crystal	space group	method	result
tetragonal CaSc₂Au₃	P4/mmm	r2SCAN meta-GGA	electrons per atom (filled shells, Sc 3d) 1.9; band centre from the Fermi level (filled shells, Sc 3d) -2.46 eV; electrons per atom (filled shells, Au 5d) 9.6; band centre from the Fermi level (filled shells, Au 5d) -5.07 eV
Y2Zr4In3N3	C2/c	r2SCAN meta-GGA	electrons per atom (filled shells, Y 4d) 1.9; band centre from the Fermi level (filled shells, Y 4d) -2.61 eV; electrons per atom (filled shells, Zr 4d) 2.7; band centre from the Fermi level (filled shells, Zr 4d) -2.72 eV; electrons per atom (filled shells, In 5s) 1.1; band centre from the Fermi level (filled shells, In 5s) -5.89 eV
Y5RuRh4	P4/mmm	r2SCAN meta-GGA	electrons per atom (filled shells, Y 4d) 2.0; band centre from the Fermi level (filled shells, Y 4d) -2.31 eV; electrons per atom (filled shells, Ru 4d) 7.5; band centre from the Fermi level (filled shells, Ru 4d) -1.53 eV; electrons per atom (filled shells, Rh 4d) 8.4; band centre from the Fermi level (filled shells, Rh 4d) -2.38 eV
cubic CaScPdPt	F-43m	r2SCAN meta-GGA	electrons per atom (filled shells, Sc 3d) 1.8; band centre from the Fermi level (filled shells, Sc 3d) -2.49 eV; electrons per atom (filled shells, Pd 4d) 9.5; band centre from the Fermi level (filled shells, Pd 4d) -3.25 eV; electrons per atom (filled shells, Pt 5d) 9.2; band centre from the Fermi level (filled shells, Pt 5d) -3.45 eV
monoclinic LaSb₃Se₆	P2₁/m	r2SCAN+rVV10	electrons per atom (filled shells, Se 4p) 4.5; band centre from the valence band top (filled shells, Se 4p) -2.54 eV
hexagonal AgCuF₃	P6₃/mmc	r2SCAN+U	electrons per atom (filled shells, Ag 4d) 9.9; band centre from the valence band top (filled shells, Ag 4d) -0.76 eV; electrons per atom (filled shells, Cu 3d) 9.1; band centre from the valence band top (filled shells, Cu 3d) -4.16 eV; electrons per atom (filled shells, F 2p) 5.7; band centre from the valence band top (filled shells, F 2p) -4.34 eV
monoclinic Y₃Mg₄S₈	C2/m	r2SCAN meta-GGA	electrons per atom (filled shells, Y 4d) 2.0; electrons per atom (filled shells, S 3p) 5.1; band centre from the Fermi level (filled shells, S 3p) -4.68 eV
rhombohedral Zr₃TaCo₈	R3m	r2SCAN meta-GGA	electrons per atom (filled shells, Zr 4d) 3.2; band centre from the Fermi level (filled shells, Zr 4d) -2.65 eV; electrons per atom (filled shells, Ta 5d) 4.1; band centre from the Fermi level (filled shells, Ta 5d) -2.57 eV; electrons per atom (filled shells, Co 3d) 7.8; band centre from the Fermi level (filled shells, Co 3d) -2.57 eV